First-principles data

| formula | space group | functional | formation energy from the elements [eV atom⁻¹] | measured |
|---|---|---|---|---|
| filled skutterudite P₁₂Ru₄Th | - | r²SCAN | -0.78 | - |
| Cl₆Cu₂Zr | C2 | r2SCAN+rVV10 | -1.47 | - |
| Cl₆Li₂Ti | P3̄1m | r2SCAN+rVV10 | -1.96 | - |
| Y2Ge2O7 | P41212 | HSE06 | -2.72 | - |
| TiO(SeO3) | P-1 | r²SCAN | -1.98 | - |
| B₄Pr₂Rh₃Ru₃ | P6/mmm | r2SCAN+rVV10 | -0.59 | - |
| C₂Cl₂N₂S₂Ti | P1̄ | r2SCAN+D4 | -0.59 | - |
| BNaO₄Zn₂ | Pmn2₁ | r²SCAN | -2.00 | - |
| Al₃Ca₂Si₄ | Cmc2₁ | r²SCAN | -0.17 | - |
| rubidium hexachloroplumbate(IV) | Fm3̄m | r2SCAN+rVV10 | -1.63 | formation enthalpy = -1293 kJ/mol (single crystal, 298 K) |
| Cs2ZrO2F2 | I4/mmm | r2SCAN+rVV10 | -3.25 | - |
| AsS₃Sb | Pna2₁ | r2SCAN+D4 | -0.22 | - |